Computed values

When the reaction CH3C(C)CHC(C)CH* + O* → CH3C(C)CHC(C)C* + OH* on the Ru(0001) surface is calculated with r²SCAN+rVV10//rev-vdW-DF2 (remark: the same calculation in rev-vdW-DF2 missed its lab check), the E_act vs. separately adsorbed reactants is 1.88 eV. We ran RPBE//rev-vdW-DF2 on the reaction NH3* + F* → NH2* + HF* on Si-terminated MnP-type RhSi(011) (axes b < a < c) (remark: the saddle is mainly another motion than the bond's breaking; the top lies below the separated reactants or products) and found that its E_act vs. separately adsorbed reactants is 1.32 eV. We ran rev-vdW-DF2 on the reaction Rh(C2H5)(CO)2* + H* → Rh(CO)2* + C2H6* on the Rh(111) surface (remark: this method missed its lab check) and found that its E_act vs. separately adsorbed reactants is 1.16 eV. We ran rev-vdW-DF2 on the reaction N2H4* + I* → NH2NH* + HI* on N/Ti-terminated TiN(100) (remark: this method missed its lab check; a lower minimum lies just before the saddle; the top lies below the separated reactants or products) and found that its E_act vs. separately adsorbed reactants is 1.60 eV. We ran rev-vdW-DF2 on the reaction MoO2Cl2* + Al* → MoO2Cl* + AlCl* on the Mo(110) surface (remark: this method missed its lab check; the barrier may be too low, as DFT didn't follow the whole path) and found that its E_act vs. separately adsorbed reactants is 0.76 eV. We ran rev-vdW-DF2 on IrF(ad) + H(ad) → Ir(ad) + HF(ad) on Ir(111) (remark: this method missed its lab check; the saddle is only one stage's, and another may be higher; DFT didn't follow the whole path) and found that its E_act vs. separately adsorbed reactants is 1.53 eV. When the surface reaction Al(C2H5)3* + RuCl2(CO)3* ⟶ Al(C2H5)3Cl* + RuCl(CO)3* on the Al-terminated RuAl(100) slab is calculated with rev-vdW-DF2 (remark: this method missed its lab check; only an estimate, as no saddle converged), the E_act vs. separately adsorbed reactants is 0.19 eV. When the step in which adsorbed NiHCl and adsorbed H react to give adsorbed NiCl and adsorbed H2 on Al/Ni-terminated NiAl(110) is calculated with RPBE//rev-vdW-DF2, the E_act vs. separately adsorbed reactants is 0.90 eV.